Computed values

Calculations on Al<sub>3</sub>RhCo [P3m1, no. 156] with PBE yield a heat of formation of -0.62 eV per atom.

With PBEsol, we obtain for ZnBa [Pm-3m, no. 221] an electronic mean free path at T = 300 K of 5.580 nm.